With r2SCAN+rVV10, we obtain for monolayer MoSi2N4 on Tl(0001) a work per unit area to rigidly separate the interface of 0.329 J/m2, an interlayer distance of 3.41 Å, a contact work function of 3.59 eV and a change in vacuum level upon adsorption of the 2D material of -0.0499 eV.
Calculations on Sc(0001) on TiAl-ended Ti3AlC(111) (antiperovskite structure) with r2SCAN+rVV10 yield an interfacial cleavage energy of 3.42 J/m2, a min(W_sep, 2γ_metal) of 3.00 J/m2, an equilibrium wetting angle θeq of 0 degrees and an interfacial distance of 2.51 Å.
With r2SCAN+rVV10, we obtain for TiB2(0001) [P6/mmm]/Sb2S3(100) [Pnma] (remark: this method failed a lab check: work of separation) a work of separation (WoS) of 3.38 J/m2.
Calculations on MoSTe on Bi2Te2S with HSE06 with r2SCAN's spin-orbit shift (remark: unreliable, as it has next to no gap) yield a theoretical Eg(MoSTe) of 1.49 eV.
With r2SCAN+rVV10, we obtain for 2L-Bi2Te2S (remark: this method failed a lab check: work of separation) a reversible work of separation per unit interface area of 0.289 J/m2.
With r2SCAN+rVV10, we obtain for KCl(100) [Fm-3m]/CaMg2As2(0001) [P-3m1] a work of separation (WoS) of 0.292 J/m2, a shortest interatomic distance across the interface of 2.71 Å and a potential step due to the interface dipole of -1.37 eV.
Calculations on BaNiO3(10-10) [P63/mmc]/Li2PdO2(001) [Immm] with r2SCAN+rVV10 with HSE06 band edges yield a VBO (BaNiO3 relative to Li2PdO2) of -1.67 eV and a CBO (BaNiO3 relative to Li2PdO2) of -1.72 eV.
Calculations on Cmcm ScGe2(010) on I41/amd TaBO4(110) with r2SCAN+rVV10 yield a shortest interatomic distance across the interface of 1.99 Å and a potential step due to the interface dipole of -2.05 eV.
Calculations on NaF(100) [Fm-3m]/Rb2O(110) [Fm-3m] with r2SCAN+rVV10 with HSE06 band edges yield a VBO (NaF relative to Rb2O) of -4.69 eV and a CBO (NaF relative to Rb2O) of 1.40 eV.
With r2SCAN+rVV10, we obtain for TiGa3(101) [I4/mmm]/SnO2(101) [P42/mnm] (remark: this method failed a lab check: work of separation) a work of separation (WoS) of 2.65 J/m2.
Calculations on Ta2Ni(101) [I4/mcm]/InGaAs2(100) [P-4m2] [zincblende (110)] with r2SCAN+rVV10 yield a shortest interatomic distance across the interface of 2.36 Å and a potential step due to the interface dipole of -0.225 eV.
Calculations on SrMg2N2(10-11) [P-3m1] contacted by NdZn(110) [Pm-3m] with r2SCAN+rVV10 with HSE06 band edges (remark: this method failed a lab check: a barrier's change between two metals on one substrate; 4f levels left out) yield an Ec − EF at the interface of 0.934 eV and an EF − Ev at the interface of 2.01 eV.